According to harmonic transition-state theory on r2SCAN+rVV10//rev-vdW-DF2, the reaction Si(CH3)3(OC(CH3)(CHC(CH3)(O)))* → Si(CH3)2(OC(CH3)(CHC(CH3)(O)))* + CH3* on Cu(111) (remark: the same calculation in rev-vdW-DF2 missed its lab check on barriers) has a lg(k_fwd/s⁻¹) at 200 °C of -6.0, a lg(k_fwd/s⁻¹) at 300 °C of -2.9, a lg(k_fwd/s⁻¹) at 400 °C of -0.6, a log10 of the backward rate constant in site⁻¹ s⁻¹ at 300 °C and unit coverages of -0.2 and a log10 of the probability of reaction per surface impingement from the gas at 300 °C of -10.1.
At the harmonic transition-state theory on r2SCAN+rVV10//rev-vdW-DF2 level, the reaction CH3O* → CH3* + O* on Al-terminated NiAl(100) (remark: the same calculation in rev-vdW-DF2 missed its lab check on barriers) shows a lg(k_fwd/s⁻¹) at 200 °C of -1.6, a lg(k_fwd/s⁻¹) at 300 °C of 1.2, a lg(k_fwd/s⁻¹) at 400 °C of 3.1 and a log10 of the backward rate constant in site⁻¹ s⁻¹ at 300 °C and unit coverages of -11.3.
According to harmonic transition-state theory on optB88-vdW//rev-vdW-DF2, the decomposition CH3N(CH3)CHC(CH3)O* → N(CH3)2* + CH3C(CH)O* on CuAl(001) in its η2 phase (Al/Cu-terminated, axes b < c < a) (remark: the same calculation in rev-vdW-DF2 missed its lab check on barriers) has a lg(k_fwd/s⁻¹) at 200 °C of 8.2, a lg(k_fwd/s⁻¹) at 300 °C of 9.2, a lg(k_fwd/s⁻¹) at 400 °C of 9.9 and a log10 of the backward rate constant in site⁻¹ s⁻¹ at 300 °C and unit coverages of 0.1.
According to harmonic transition-state theory on optB88-vdW//rev-vdW-DF2, the formation of CH3* and SiH3* from SiH3CH3* on the Si-terminated (10-12) face of NbSi2 precoated with silicon at 13.7 at./nm² (A = 1.53 nm²) (remark: the same calculation in rev-vdW-DF2 missed its lab check on clean surfaces' barriers; the layer has a lower arrangement that the search missed) has a lg(k_fwd/s⁻¹) at 200 °C of -6.9, a lg(k_fwd/s⁻¹) at 300 °C of -3.8, a lg(k_fwd/s⁻¹) at 400 °C of -1.7 and a log10 of the probability of reaction per surface impingement from the gas at 300 °C of -14.8.
At the harmonic transition-state theory on rev-vdW-DF2 level, the Mo3Si(110) surface reaction SiCl2* → SiCl* + Cl* (Si-terminated slab, 14.8 at./nm² of preadsorbed Si) (A = 1.35 nm²) (remark: this method missed its lab check on clean surfaces' barriers; an adsorbed state may be short-lived; the layer has a lower arrangement that the search missed) shows a lg(k_fwd/s⁻¹) at 200 °C of 7.7, a lg(k_fwd/s⁻¹) at 300 °C of 8.5 and a lg(k_fwd/s⁻¹) at 400 °C of 9.1.
At the harmonic transition-state theory on r2SCAN+rVV10//rev-vdW-DF2 level, F loss from TiF4* to form TiF3* and F* on the Si-terminated (111) facet of C54-type TiSi2 already bearing 5.9 I adatoms per nm² (A = 1.36 nm²) (remark: the same calculation in rev-vdW-DF2 missed its lab check on clean surfaces' barriers; the layer has a lower arrangement that the search missed; the surface itself rearranges; a lower path, on which other bonds change too, may exist; DFT didn't follow the whole path; may be too fast, as any rise to the separated fragments isn't counted) shows a lg(k_fwd/s⁻¹) at 200 °C of -7.3, a lg(k_fwd/s⁻¹) at 300 °C of -4.3, a lg(k_fwd/s⁻¹) at 400 °C of -2.1 and a log10 of the unblocked reaction probability per gas-surface encounter at 300 °C (no blocking by the layer) of -16.9.
At the harmonic transition-state theory on r2SCAN+rVV10//rev-vdW-DF2 level, CH3(ad) → CH2(ad) + H(ad) on NiSi(111) (Ni/Si-terminated) with CH3 precoverage 5.2 nm⁻² (A = 1.16 nm²) (remark: the same calculation in rev-vdW-DF2 missed its lab check on clean surfaces' barriers) shows a lg(k_fwd/s⁻¹) at 200 °C of 5.1, a lg(k_fwd/s⁻¹) at 300 °C of 6.5 and a lg(k_fwd/s⁻¹) at 400 °C of 7.4.
At the harmonic transition-state theory on optB88-vdW//rev-vdW-DF2 level, CH3CH2OH(a) → CH2CH2OH(a) + H(a) on the Mo(110) surface with a preadsorbed iodine density of 5.3 atoms/nm² (A = 1.12 nm²) (remark: the same calculation in rev-vdW-DF2 missed its lab check on clean surfaces' barriers; the layer rearranges into a higher form than its reference, and a lower one may exist; the barrier may be too high, as the path starts above the reactants' lowest state) shows a lg(k_fwd/s⁻¹) at 200 °C of -0.3, a lg(k_fwd/s⁻¹) at 300 °C of 1.7 and a lg(k_fwd/s⁻¹) at 400 °C of 3.1.
According to harmonic transition-state theory on RPBE//rev-vdW-DF2, the reaction Si2H6* → SiH3SiH2* + H* on Si-terminated CoSi2(111) precovered with 9.9 Cl per nm² (1.12 nm² cell) (remark: the surface itself rearranges; the layer has a lower arrangement that the search missed; the layer rearranges into a higher form than its reference, and a lower one may exist; may include a further rebuilding of the surface; a lower path may have been missed; the reactant is unbound in this method, so this means little) has a lg(k_fwd/s⁻¹) at 200 °C of -17.4, a lg(k_fwd/s⁻¹) at 300 °C of -12.4 and a lg(k_fwd/s⁻¹) at 400 °C of -9.0.
According to harmonic transition-state theory on r2SCAN+rVV10//rev-vdW-DF2, the reaction AlH(CH3)2* → AlH(CH3)* + CH3* on the Al/Sc termination of Al3Sc(111) precovered by I at 5.2 per nm² (A = 1.16 nm²) (remark: the same calculation in rev-vdW-DF2 missed its lab check on clean surfaces' barriers; an adsorbed state may be short-lived; only an estimate, as no saddle converged) has a lg(k_fwd/s⁻¹) at 200 °C of 3.5, a lg(k_fwd/s⁻¹) at 300 °C of 5.0 and a lg(k_fwd/s⁻¹) at 400 °C of 6.0.
At the harmonic transition-state theory on RPBE//rev-vdW-DF2 level, the surface reaction RuF5* + Al* ⟶ RuF4* + AlF* over Al-terminated RuAl(100) with 14.9 nm⁻² of preadsorbed Al (A = 1.07 nm²) (remark: the surface itself rearranges; it may split as it lands; the layer is metastable; the barrier may be too low, as DFT didn't follow the whole path; may be too fast, as any rise to the separated fragments isn't counted; further bonds break past the saddle) shows a common logarithm of the rate constant of the forward reaction in s⁻¹ per site, at 200 °C and unit coverages of 9.5, a common logarithm of the rate constant of the forward reaction in s⁻¹ per site, at 300 °C and unit coverages of 10.2 and a common logarithm of the rate constant of the forward reaction in s⁻¹ per site, at 400 °C and unit coverages of 10.7.
According to harmonic transition-state theory on rev-vdW-DF2, the loss of one H atom from adsorbed CH2 to the Rh(100) surface, leaving CH* and H* (remark: this method missed its lab check on barriers) has a lg(k_fwd/s⁻¹) at 200 °C of 13.0, a lg(k_fwd/s⁻¹) at 300 °C of 13.1, a lg(k_fwd/s⁻¹) at 400 °C of 13.1 and a log10 of the backward rate constant in site⁻¹ s⁻¹ at 300 °C and unit coverages of 5.9.
At the harmonic transition-state theory on rev-vdW-DF2 level, the elementary step HCOOH* ⟶ HCOO* + H* on an Ir(211) surface precovered with hexafluoroacetylacetonate at 1.6 nm⁻² (1.82 nm² cell, hfac: hexafluoroacetylacetonate) (remark: this method missed its lab check on clean surfaces' barriers) shows a lg(k_fwd/s⁻¹) at 200 °C of 10.1, a lg(k_fwd/s⁻¹) at 300 °C of 10.6, a lg(k_fwd/s⁻¹) at 400 °C of 10.9 and a log10 of the backward rate constant in site⁻¹ s⁻¹ at 300 °C and unit coverages of 2.9.
According to harmonic transition-state theory on RPBE//rev-vdW-DF2, the elementary step Si2H6* + I* → SiH3SiH2* + HI* on TiSi(210) with Si termination (b < c < a setting) (remark: an adsorbate has partly split; only an estimate, as no saddle converged) has a common logarithm of the rate constant of the forward reaction in s⁻¹ per site, at 200 °C and unit coverages of 0.2, a common logarithm of the rate constant of the forward reaction in s⁻¹ per site, at 300 °C and unit coverages of 2.6 and a common logarithm of the rate constant of the forward reaction in s⁻¹ per site, at 400 °C and unit coverages of 4.3.
According to harmonic transition-state theory on r2SCAN+rVV10//rev-vdW-DF2, the elementary step Si3H8* → SiH3SiHSiH3* + H* on tetragonal MoSi2(112) (Si termination) with C6H6 pre-adsorbed at 1.8 per nm² (A = 1.65 nm²) (remark: the same calculation in rev-vdW-DF2 missed its lab check on clean surfaces' barriers) has a lg(k_fwd/s⁻¹) at 200 °C of 5.2, a lg(k_fwd/s⁻¹) at 300 °C of 6.3, a lg(k_fwd/s⁻¹) at 400 °C of 7.0 and a log10 of the unblocked reaction probability per gas-surface encounter at 300 °C (no blocking by the layer) of -4.8.
According to harmonic transition-state theory on rev-vdW-DF2, the reaction MoH2Cp2* + H* → MoH2(Cp)* + CpH* on Si-terminated Mo5Si3(110) (remark: this method missed its lab check on barriers; the path may rise further; only an estimate, as no saddle converged) has a common logarithm of the rate constant of the forward reaction in s⁻¹ per site, at 200 °C and unit coverages of -0.7, a common logarithm of the rate constant of the forward reaction in s⁻¹ per site, at 300 °C and unit coverages of 1.9, a common logarithm of the rate constant of the forward reaction in s⁻¹ per site, at 400 °C and unit coverages of 3.8 and a log10 of the backward rate constant in site⁻¹ s⁻¹ at 300 °C and unit coverages of -13.0.
According to harmonic transition-state theory on r2SCAN+rVV10//rev-vdW-DF2, the reaction Ta(NH2)Cp(CO)2* → TaCp(CO)2* + NH2* on N-terminated ε-TaN(10-11) (remark: the same calculation in rev-vdW-DF2 missed its lab check on barriers; further bonds break past the saddle) has a lg(k_fwd/s⁻¹) at 200 °C of 7.8, a lg(k_fwd/s⁻¹) at 300 °C of 8.7 and a lg(k_fwd/s⁻¹) at 400 °C of 9.4.
According to harmonic transition-state theory on optB88-vdW//rev-vdW-DF2, the elementary step SiH2I2* → SiHI2* + H* on the Si termination of tetragonal WSi2(112) at 8.0 nm⁻² Cl precoverage (A = 1.24 nm²) (remark: the same calculation in rev-vdW-DF2 missed its lab check on clean surfaces' barriers; the surface itself rearranges; the layer rearranges into a lower form than its reference; the layer has a lower arrangement that the search missed; counts from the reactant's rearranged layer; the top may be too high, as its layer is in a higher form than the reactant's; may include a further rebuilding of the surface; no saddle was found on the path) has a lg(k_fwd/s⁻¹) at 200 °C of -0.5, a lg(k_fwd/s⁻¹) at 300 °C of 2.1 and a lg(k_fwd/s⁻¹) at 400 °C of 3.9.
According to harmonic transition-state theory on r2SCAN+rVV10//rev-vdW-DF2, the decomposition of AlH(CH3)2* to Al(CH3)2* + H* over Al/Co-terminated CoAl(110) in the presence of coadsorbed CH3 (6.6 nm⁻²) (A = 0.91 nm²) (remark: the same calculation in rev-vdW-DF2 missed its lab check on clean surfaces' barriers; the layer rearranges into a higher form than its reference, and a lower one may exist; the slab's lower magnetic state isn't used) has a lg(k_fwd/s⁻¹) at 200 °C of 9.8, a lg(k_fwd/s⁻¹) at 300 °C of 10.2 and a lg(k_fwd/s⁻¹) at 400 °C of 10.5.
At the harmonic transition-state theory on rev-vdW-DF2 level, the reaction NH2* + O* → NH* + OH* on Al/Cu-terminated θ-CuAl2(101) (remark: this method missed its lab check on barriers) shows a common logarithm of the rate constant of the forward reaction in s⁻¹ per site, at 200 °C and unit coverages of -0.7, a common logarithm of the rate constant of the forward reaction in s⁻¹ per site, at 300 °C and unit coverages of 1.6, a common logarithm of the rate constant of the forward reaction in s⁻¹ per site, at 400 °C and unit coverages of 3.2 and a log10 of the backward rate constant in site⁻¹ s⁻¹ at 300 °C and unit coverages of 7.5.
According to harmonic transition-state theory on r2SCAN+rVV10//rev-vdW-DF2, the reaction AlH3(N(CH3)3)* → AlH2(N(CH3)3)* + H* on Al-terminated Al3Ti(110) precovered with 3.6 N(CH3)2 per nm² (A = 1.4 nm²) (remark: the same calculation in rev-vdW-DF2 missed its lab check on clean surfaces' barriers; an adsorbed state may be short-lived; it may split as it lands; the layer rearranges into a higher form than its reference, and a lower one may exist; may be too fast, as any rise to the separated fragments isn't counted) has a lg(k_fwd/s⁻¹) at 200 °C of 9.1, a lg(k_fwd/s⁻¹) at 300 °C of 9.5 and a lg(k_fwd/s⁻¹) at 400 °C of 9.8.
According to harmonic transition-state theory on RPBE//rev-vdW-DF2, the IrCl3* → IrCl2* + Cl* elementary reaction on Si-terminated IrSi ((011) facet, axes b < a < c) with an Ir precoverage of 19.1 per nm² (A = 1.57 nm²) (remark: the surface itself rearranges; an adsorbed state may be short-lived; it may split as it lands; may be too fast, as any rise to the separated fragments isn't counted) has a lg(k_fwd/s⁻¹) at 200 °C of 10.4, a lg(k_fwd/s⁻¹) at 300 °C of 10.8 and a lg(k_fwd/s⁻¹) at 400 °C of 11.0.
At the harmonic transition-state theory on r2SCAN+rVV10//rev-vdW-DF2 level, the reaction SiFI* → SiI* + F* on Si-terminated HfSi(210) (axes b < c < a) (remark: the same calculation in rev-vdW-DF2 missed its lab check on barriers) shows a lg(k_fwd/s⁻¹) at 200 °C of 8.1, a lg(k_fwd/s⁻¹) at 300 °C of 8.9, a lg(k_fwd/s⁻¹) at 400 °C of 9.5 and a log10 of the backward rate constant in site⁻¹ s⁻¹ at 300 °C and unit coverages of 7.0.
According to harmonic transition-state theory on rev-vdW-DF2, the reaction Ni(CH2CHCH2)(Cp)* → Ni(cyclo[CCHCHCHCH])(CH2CHCH2)* + H* on Ni-terminated δ-Ni2Si(100) (axes b < a < c) precovered with 1.9 CH2CHCH2 per nm² (A = 1.05 nm²) (remark: this method missed its lab check on clean surfaces' barriers; the layer rearranges into a higher form than its reference, and a lower one may exist; an adsorbate's ring lies on the surface, and has nearly left its metal; the barrier may be too high, as the path starts above the reactants' lowest state; may be too fast, as any rise to the separated fragments isn't counted) has a lg(k_fwd/s⁻¹) at 200 °C of 2.3, a lg(k_fwd/s⁻¹) at 300 °C of 4.3 and a lg(k_fwd/s⁻¹) at 400 °C of 5.7.